formula & space group & system & method & remark & density of states within about 0.4 eV of the Fermi level [states/eV per atom] \\
\hline
LiCdC12 & P6/mmm & - & vdW-DF-cx & - & 0.128 \\
Ge₅Si₂Sn & P3m1 & - & PBE+D3(BJ) & - & 0.091 \\
WNbS3Te & P3m1 & Ta substituting for Nb, 1 in 4 & PBE+D3(BJ) & doubtful & 0.470 \\
WIrO4 & Cmmm & In substituting for W, 1 in 4 & DFT-PBE & - & 0.368 \\
GeP₃ (germanium triphosphide) & R3̄m & neutral Ge_{P}, 32-atom supercell & DFT-PBEsol & - & 0.224 \\
A15 triniobium germanide & - & Ga_{Ge}, 25% Ga substitution & optB88-vdW & - & 1.147 \\
GeSiSn & P3m1 & As_{Ge} (next to 1 Ge and 3 Sn), substitution level 1/8 & DFT-PBE & doubtful & 0.150 \\
WMoSi₄ (tungsten molybdenum silicide) & P4/mmm & - & DFT-PBE & - & 0.135 \\
LiRuSn₄ intermetallic & I4/mcm & neutral Li_{Sn}, 24-atom supercell & LAK & - & 0.397 \\
CsOs₂O₆ (cesium osmium oxide) & I4₁/amd & C_{O}, substitution level 1/24 & DFT-PBE & doubtful: the average over energy may be far from the value at the Fermi level itself, and can even change the other way & 0.540 \\
AuCu3-type YIn3 & Pm-3m & neutral In-on-Y antisite, 32-atom cell & AM05 & doubtful & 0.416 \\
GeSi₃ & R3̄ & neutral V_{Ge}, 32-atom supercell & DFT-PBE & - & 0.203 \\
TaNbC₂ (tantalum niobium carbide) & P6̄m2 & W_{Ta}, substitution level 1/8 & DFT-PBE & - & 0.395 \\
HfZrTi₄N₆ (hafnium zirconium titanium nitride) & C2/m & - & TPSS & - & 0.378 \\
TiPdGe & P-62m & - & revTPSS & - & 0.604 \\
LiCuTi₄S₈ (lithium copper titanium sulfide) & F4̄3m & - & DFT-PBEsol & doubtful & 0.468 \\
Zr₂Rh intermetallic & I4/mcm & Ni_{Rh}, substitution level 1/8 & DFT-PBEsol & - & 1.223 \\
zincblende indium monobismuthide & - & - & DFT (LDA) & - & 0.092 \\
SrCuSb (strontium copper antimonide) & P6₃/mmc & neutral V_{Sr}, 24-atom supercell & DFT-PBEsol & - & 0.334 \\
rock-salt NbC & Fm-3m & - & DFT-PBEsol & - & 0.355 \\
Al₂In₄N₅P & Cm & Zn_{Al} (site 2 of 2), substitution level 1/4 & DFT-PBEsol & doubtful & 0.045 \\
TaMoS3Te & P3m1 & N substituting for S (site 3 of 3), 1 in 12 & PBE+D3(BJ) & doubtful & 0.395 \\
BaIn2Al2 & Imm2 & - & RPBE & - & 0.287 \\
LiPd₂Sn intermetallic & Fm3̄m & Zn_{Li}, substitution level 1/8 & AM05 & - & 0.408 \\